Simulation summary

Cu<sub>2</sub>HgSiSe<sub>2</sub>Te<sub>2</sub> (C2); PET-MAD-S 1.6 (machine-learned potential); relative energy E<sub>rel</sub> (reference: Fmm2 ordering) 21.84 meV atom⁻¹
Cu<sub>2</sub>HgSnS<sub>2</sub>Se<sub>2</sub> (P1); LDA (remark: doubtful: it includes the strain energy of another functional's geometry); relative energy E<sub>rel</sub> (reference: Fmm2 ordering) 9.324 meV atom⁻¹